Simulation summary

MACE-MPA-0 (machine-learned potential) predicts that ScAl2P6 in P6/mmm (remark: doubtful: it relaxed to a cell whose proportions differ from the given one's by over 8%; without LO-TO splitting) has an ω_max(Γ) of 368 cm⁻¹. PET-OMAD-S+D3(BJ) (machine-learned potential) gives C10H12N2O8S2 in P-1 (at 2 GPa) (remark: without LO-TO splitting) an ω_max(Γ) of 3180 cm⁻¹. GGA-PBEsol gives Ge₄SSe₂Te in #121 (remark: without LO-TO splitting) an ω_max(Γ) of 212 cm⁻¹. PET-OMat-S (machine-learned potential) predicts that Ca₂ScNbO₆ in #123 (remark: without LO-TO splitting) has an ω_max(Γ) of 778 cm⁻¹. PET-OMat-S (machine-learned potential) predicts that V₄NbGa₃ in #139 (remark: without LO-TO splitting) has an ω_max(Γ) of 277 cm⁻¹. PET-OMAD-S (machine-learned potential) predicts that YTiPt₂ in #123 (remark: without LO-TO splitting) has an ω_max(Γ) of 311 cm⁻¹. r²SCAN gives Mg₂InBi₅ in #139 (remark: doubtful: it relaxed to a cell whose proportions differ from the given one's by over 8%; without LO-TO splitting) an ω_max(Γ) of 108 cm⁻¹. GGA-PBEsol gives CoGeF₄ in #15 (remark: without LO-TO splitting) an ω_max(Γ) of 420 cm⁻¹.